First-principles data

Calculations on Zn6SnO8 (Fm-3m) with PBE+U yield a compression modulus of 136 GPa.

With MACE-MPA-0 (machine-learned potential), we obtain for GaAlSe3 (Cm, monoclinic) a compression modulus of 38 GPa.

With PBE+D3(BJ), we obtain for Te (Pm-3m) a compression modulus of 58 GPa. Experimentally, Te (P3121) has a bulk modulus of 23.3 GPa (298 K).

Calculations on FeCo2Ni (P2/m, monoclinic) with PET-OMat-S (machine-learned potential) yield a compression modulus of 163 GPa.

With SevenNet-0 (machine-learned potential), we obtain for Pt2NiCu3 (Cm, monoclinic) a compression modulus of 198 GPa.

With PET-OMAD-S (machine-learned potential), we obtain for ordered Si2.5Ge0.5C2 (Cm, monoclinic) a compression modulus of 174 GPa.

With GFN1-xTB (tight binding), we obtain for NbMoS2Se2 (R3m) a compression modulus of 52 GPa.

Calculations on SnZnSeTe (Pm, monoclinic) with PET-OMat-S (machine-learned potential) yield a compression modulus of 17 GPa.

Calculations on ordered Hf0.5Zr0.25Ti0.25Si (Pm, monoclinic) with PET-OMAD-S (machine-learned potential) yield a compression modulus of 144 GPa.

With PET-MAD-S 1.6 (machine-learned potential), we obtain for Ti4PdPt3Sn4 (P-43m) a compression modulus of 132 GPa.

Calculations on CdMnSe2 (I41/amd, tetragonal) with SevenNet-0 (machine-learned potential) yield a compression modulus of 76 GPa.

Calculations on ordered Mg0.125Cd0.375Zn0.5O (Pm, monoclinic) with MACE-MPA-0 (machine-learned potential) yield a compression modulus of 107 GPa.